DFT results

YbPdAl2 (Cmcm, no. 63) was studied in r2SCAN, where its Bader volume averaged over Yb sites equals 16.5 Å3, its Bader volume averaged over Pd sites equals 30.4 Å3 and its Bader volume averaged over Al sites equals 14.5 Å3.
Within r2SCAN+rVV10, C7H8N4S (P21) is found to have a principal component of the electric field gradient at the sulfur site of 18.8 ×10²¹ V/m², an asymmetry parameter of the electric field gradient at S of 0.89, an abs(C_Q) for S of 31.6 MHz and a highest S NQR frequency of 17.8 MHz.
Within r2SCAN, BaIrZn3 (Pm-3m) is found to have a CIELAB lightness L* of 62, a redness (a*) of -5, a CIELAB b* of -8 and a metric chroma C*_ab of 9.
Sb2Se (P-3m1, no. 164) was studied in r2SCAN+rVV10, where its number of electrons in occupied 5s states per Sb atom equals 1.8, its occupied Sb 5s band centre relative to E_F equals -9.23 eV, its number of electrons in occupied 5p states per Sb atom equals 2.9, its occupied Sb 5p band centre relative to E_F equals -3.64 eV, its number of electrons in occupied 4p states per Se atom equals 4.4 and its occupied Se 4p band centre relative to E_F equals -3.62 eV.
Y2RhPtSi4 (Amm2, no. 38) was studied in r2SCAN, where its absorption cross section per unit volume of a small sphere in water from 400 to 700 nm equals 19 μm²/μm³ and its absorption cross section per unit volume of a small sphere in water from 700 to 1350 nm equals 7.0 μm²/μm³.
Within r2SCAN, CuMgScSe3 (Cmcm, no. 63) is found to have a volume of 20.2 A^3/atom.
Within r2SCAN+rVV10, Tl2BaCeSe4 (P2/m, no. 10) is found to have an electron DOS mass m_de of 12 m0, a CB effective density of states at room temperature of 1e+21 per cm³, an energy distance from the lowest conduction band to the next of 0.01 eV, a m_h of 0.71 m0, a valence band DOS mass of 0.78 m0 and a valence band effective density of states N_v at room temperature of 1.7e+19 per cm³.
Within r2SCAN, CaNi2AsN (Cmcm, no. 63) is found to have a DOS at E_F of 0.52 per eV per atom.
Within r2SCAN + SOC, Sr5Ca3Te8 (R-3m, no. 166) is found to have a SOC-induced valence-band spin splitting of 0.00 meV, a VB spin-splitting coefficient α of 0.00 eV Å, a SOC-induced conduction-band spin splitting of 0.00 meV and a spin-splitting coefficient α_CB of 0.00 eV Å.
Within r2SCAN, Ca2FePdN (P4/mmm) is found to have an orbital-resolved DOS at E_F for Ca 3d (eV⁻¹ per Ca atom) of 0.12, an orbital-resolved DOS at E_F for Fe 3d (eV⁻¹ per Fe atom) of 0.11, an orbital-resolved DOS at E_F for Pd 4d (eV⁻¹ per Pd atom) of 0.047 and an orbital-resolved DOS at E_F for N 2p (eV⁻¹ per N atom) of 0.040.
YCo4Al (F-43m, no. 216) was studied in r2SCAN, where its ΔE_f equals -0.14 eV per atom.
Within r2SCAN+rVV10 shifted to the HSE06 gap, C14H14O3 (P21) is found to have a RI (589 nm, ⊥ bc plane) of 1.62, a n (E ∥ b, λ = 589 nm) of 1.81 and a n (E ∥ c, λ = 589 nm) of 2.09.
Ta6MoOs (I4/mmm, no. 139) was studied in r2SCAN, where its first-neighbor distance r(Ta–Mo) equals 2.77 Å, its first-neighbor distance r(Ta–Os) equals 2.77 Å and its first-neighbor distance r(Ta–Ta) equals 2.85 Å.
BaCaBiAmO6 (P-1, no. 2) was studied in r2SCAN, where its abs(C_Q) for Ca equals 4.73 MHz and its highest Ca NQR frequency equals 1.01 MHz.
Within r2SCAN, MgHf2Zr (P4mm, no. 99) is found to have a real permittivity ε′ at 633 nm of -5.4 and a dielectric loss factor ε″ at 633 nm wavelength of 22.
Within r2SCAN+rVV10, K3MnPu2Se6 (C2/m, no. 12) is found to have a number of electrons in occupied 3p states per K atom of 6.0, an occupied K 3p band centre relative to E_F of -14.11 eV, a number of electrons in occupied 3d states per Mn atom of 5.3, an occupied Mn 3d band centre relative to E_F of -3.32 eV, a number of electrons in occupied 6d states per Pu atom of 2.2 and a number of electrons in occupied 5f states per Pu atom of 5.2.
Within r2SCAN, Sr2Pt4Ga3Sb (P-4m2, no. 115) is found to have a theoretical bandgap of 0.00 eV.
CsNpNbO6 (Imma) was studied in r2SCAN+U, where its absolute local spin moment on Np including SOC equals 0.97 Bohr magnetons.
Fe3F8·2H2O (P-1, no. 2) was studied in r2SCAN+U, where its elastic tensor component C45 equals -5.9 GPa, its elastic tensor component C46 equals 1.0 GPa and its elastic tensor component C56 equals 1.4 GPa.
YMgAu2Ga2 (P-3m1, no. 164) was studied in r2SCAN, where its highest Ga NQR frequency equals 21.5 MHz.
Within r2SCAN, Zr2CrPd (P4/mmm, no. 123) is found to have a number of electrons in occupied 4d states per Zr atom of 3.0, an occupied Zr 4d band centre relative to E_F of -2.19 eV, a number of electrons in occupied 3d states per Cr atom of 5.1, an occupied Cr 3d band centre relative to E_F of -1.89 eV, a number of electrons in occupied 4d states per Pd atom of 9.2 and an occupied Pd 4d band centre relative to E_F of -3.84 eV.
LaBiO2Br2 (P4mm, no. 99) was studied in r2SCAN shifted to the HSE06 gap + SOC, where its ordinary-ray index of refraction at a wavelength of 589 nm equals 2.51 and its n (E ∥ c, λ = 589 nm) equals 2.34.
Within r2SCAN, BaZn2In2 (P4/nmm, no. 129) is found to have a first-neighbor distance r(Zn–In) of 2.74 Å and a first-neighbor distance r(Ba–In) of 3.60 Å.
Sc2ZnB6 (Pbam, no. 55) was studied in r2SCAN, where its Bader volume averaged over Sc sites equals 9.5 Å3, its Bader volume averaged over Zn sites equals 10.0 Å3 and its Bader volume averaged over B sites equals 9.6 Å3.